Calculated properties

rock-salt ScS [Fm-3m], r2SCAN-optimized geometry | DFT-r2SCAN | ρ₀λ product (constant mean free path approximation): 8.63 ×10⁻¹⁶ Ω m²
Y5Ge3 [P63/mcm], r2SCAN-optimized geometry | DFT-r2SCAN | ρλ along the a axis at constant λ: 51.0 ×10⁻¹⁶ Ω m² | resistivity–mean free path product for transport along c, constant-λ approximation: 32.8 ×10⁻¹⁶ Ω m² | resistivity times electron mean free path (same λ for all states, from the directional mean of the conductivity): 43.0 ×10⁻¹⁶ Ω m²
ZrIrSn [P-62m], r2SCAN-optimized geometry | DFT-HSE06 | ρλ along the a axis at constant λ: 441 ×10⁻¹⁶ Ω m² | resistivity–mean free path product for transport along c, constant-λ approximation: 14.2 ×10⁻¹⁶ Ω m² | resistivity times electron mean free path (same λ for all states, from the directional mean of the conductivity): 40.2 ×10⁻¹⁶ Ω m²
CuAl2-type Mo2B, r2SCAN-optimized geometry | r2SCAN + SOC (remark: the lattice has imaginary phonons at 295 K in one or more functionals) | ρλ along the a axis at constant λ: 8.93 ×10⁻¹⁶ Ω m² | resistivity–mean free path product for transport along c, constant-λ approximation: 6.76 ×10⁻¹⁶ Ω m² | resistivity times electron mean free path (same λ for all states, from the directional mean of the conductivity): 8.06 ×10⁻¹⁶ Ω m²
LaAuCd [P-62m], r2SCAN-optimized geometry | r2SCAN + SOC | ρλ along the a axis at constant λ: 22.2 ×10⁻¹⁶ Ω m² | resistivity–mean free path product for transport along c, constant-λ approximation: 12.6 ×10⁻¹⁶ Ω m² | resistivity times electron mean free path (same λ for all states, from the directional mean of the conductivity): 17.7 ×10⁻¹⁶ Ω m²
CsGa7 [R-3m], r2SCAN-optimized geometry | DFT-r2SCAN | ρλ along the a axis at constant λ: 35.7 ×10⁻¹⁶ Ω m² | resistivity–mean free path product for transport along c, constant-λ approximation: 202 ×10⁻¹⁶ Ω m² | resistivity times electron mean free path (same λ for all states, from the directional mean of the conductivity): 49.2 ×10⁻¹⁶ Ω m²
La7Ir3 [P63mc], r2SCAN-optimized geometry | DFT-r2SCAN | ρλ along the a axis at constant λ: 34.0 ×10⁻¹⁶ Ω m² | resistivity–mean free path product for transport along c, constant-λ approximation: 20.8 ×10⁻¹⁶ Ω m² | resistivity times electron mean free path (same λ for all states, from the directional mean of the conductivity): 28.1 ×10⁻¹⁶ Ω m²
ZrAs2 [Pnma], r2SCAN-optimized geometry with lattice parameters b < a < c | r2SCAN + SOC | ρλ along the a axis at constant λ: 49.7 ×10⁻¹⁶ Ω m² | ρ₀λ product along b (constant mean free path approximation): 73.4 ×10⁻¹⁶ Ω m² | resistivity–mean free path product for transport along c, constant-λ approximation: 154 ×10⁻¹⁶ Ω m² | resistivity times electron mean free path (same λ for all states, from the directional mean of the conductivity): 74.6 ×10⁻¹⁶ Ω m²
CaAg2Ge2 [I4/mmm] | DFT-HSE06 (remark: not checked against measurements) | ρλ along the a axis at constant λ: 18.6 ×10⁻¹⁶ Ω m² | resistivity–mean free path product for transport along c, constant-λ approximation: 12.0 ×10⁻¹⁶ Ω m² | directionally averaged resistivity–mean free path product, constant-λ approximation: 15.7 ×10⁻¹⁶ Ω m²
Ta3AlC2 MAX phase, r2SCAN-optimized geometry | DFT-PBEsol | ρλ along the a axis at constant λ: 67.0 ×10⁻¹⁶ Ω m² | resistivity–mean free path product for transport along c, constant-λ approximation: 86.6 ×10⁻¹⁶ Ω m² | resistivity times electron mean free path (same λ for all states, from the directional mean of the conductivity): 72.5 ×10⁻¹⁶ Ω m²
Ba3Ge2N2 [P21/m], r2SCAN-optimized geometry with lattice parameters b < a < c | DFT-PBEsol (remark: without dispersion, so weakly bound layers or chains may lie too far apart) | resistivity times electron mean free path (same λ for all states, from the directional mean of the conductivity): 56.6 ×10⁻¹⁶ Ω m²
Rh2Al9 [P21/c], r2SCAN structure, axes a < b < c | r2SCAN + SOC | resistivity times electron mean free path (same λ for all states, from the directional mean of the conductivity): 25.8 ×10⁻¹⁶ Ω m²
Nb5Se4 [I4/m], r2SCAN-optimized geometry | DFT-HSE06 | ρλ along the a axis at constant λ: 31.4 ×10⁻¹⁶ Ω m² | resistivity–mean free path product for transport along c, constant-λ approximation: 15.1 ×10⁻¹⁶ Ω m² | resistivity times electron mean free path (same λ for all states, from the directional mean of the conductivity): 23.1 ×10⁻¹⁶ Ω m²
NiRhP [P4/nmm], r2SCAN-optimized geometry | r2SCAN + SOC | ρλ along the a axis at constant λ: 30.1 ×10⁻¹⁶ Ω m² | resistivity–mean free path product for transport along c, constant-λ approximation: 34.5 ×10⁻¹⁶ Ω m² | resistivity times electron mean free path (same λ for all states, from the directional mean of the conductivity): 31.5 ×10⁻¹⁶ Ω m²
beta-MgAgSb [P4/nmm], r2SCAN-optimized geometry | DFT-PBEsol | ρλ along the a axis at constant λ: 44.8 ×10⁻¹⁶ Ω m² | resistivity–mean free path product for transport along c, constant-λ approximation: 55.8 ×10⁻¹⁶ Ω m² | resistivity times electron mean free path (same λ for all states, from the directional mean of the conductivity): 47.9 ×10⁻¹⁶ Ω m²
Nb5Ge3 [P63/mcm], r2SCAN-optimized geometry | DFT-r2SCAN | ρλ along the a axis at constant λ: 34.1 ×10⁻¹⁶ Ω m² | resistivity–mean free path product for transport along c, constant-λ approximation: 20.7 ×10⁻¹⁶ Ω m² | resistivity times electron mean free path (same λ for all states, from the directional mean of the conductivity): 28.0 ×10⁻¹⁶ Ω m²
Hf3Ni7 [P-1], r2SCAN-relaxed structure, a < b < c | LAK | resistivity times electron mean free path (same λ for all states, from the directional mean of the conductivity): 22.1 ×10⁻¹⁶ Ω m²
YCu2Sn2 [P4/nmm], r2SCAN-optimized geometry | LAK | ρλ along the a axis at constant λ: 14.9 ×10⁻¹⁶ Ω m² | resistivity–mean free path product for transport along c, constant-λ approximation: 20.3 ×10⁻¹⁶ Ω m² | resistivity times electron mean free path (same λ for all states, from the directional mean of the conductivity): 16.3 ×10⁻¹⁶ Ω m²
Rh3In2S2 [R-3m], r2SCAN structure | LAK | ρλ along the a axis at constant λ: 20.1 ×10⁻¹⁶ Ω m² | resistivity–mean free path product for transport along c, constant-λ approximation: 22.1 ×10⁻¹⁶ Ω m² | resistivity times electron mean free path (same λ for all states, from the directional mean of the conductivity): 20.7 ×10⁻¹⁶ Ω m²
Nb3Al2N [P4132], r2SCAN-optimized geometry | DFT-r2SCAN | ρ₀λ product (constant mean free path approximation): 37.0 ×10⁻¹⁶ Ω m²
AuCd3 [P63cm], r2SCAN-optimized geometry | DFT-HSE06 | ρλ along the a axis at constant λ: 14.6 ×10⁻¹⁶ Ω m² | resistivity–mean free path product for transport along c, constant-λ approximation: 18.7 ×10⁻¹⁶ Ω m² | resistivity times electron mean free path (same λ for all states, from the directional mean of the conductivity): 15.8 ×10⁻¹⁶ Ω m²
CaPb [P4/mmm], r2SCAN-optimized geometry | DFT-r2SCAN (remark: the lattice has imaginary phonons at 295 K in one or more functionals) | ρλ along the a axis at constant λ: 11.2 ×10⁻¹⁶ Ω m² | resistivity–mean free path product for transport along c, constant-λ approximation: 39.3 ×10⁻¹⁶ Ω m² | resistivity times electron mean free path (same λ for all states, from the directional mean of the conductivity): 14.7 ×10⁻¹⁶ Ω m²
RhTe [P63/mmc], r2SCAN structure | DFT-PBEsol | ρλ along the a axis at constant λ: 11.6 ×10⁻¹⁶ Ω m² | resistivity–mean free path product for transport along c, constant-λ approximation: 7.74 ×10⁻¹⁶ Ω m² | resistivity times electron mean free path (same λ for all states, from the directional mean of the conductivity): 9.94 ×10⁻¹⁶ Ω m²
Ca5Ir [Pnma], after r2SCAN structural relaxation, unit cell with c < a < b | LAK | ρλ along the a axis at constant λ: 28.9 ×10⁻¹⁶ Ω m² | ρ₀λ product along b (constant mean free path approximation): 31.3 ×10⁻¹⁶ Ω m² | resistivity–mean free path product for transport along c, constant-λ approximation: 29.4 ×10⁻¹⁶ Ω m² | resistivity times electron mean free path (same λ for all states, from the directional mean of the conductivity): 29.8 ×10⁻¹⁶ Ω m²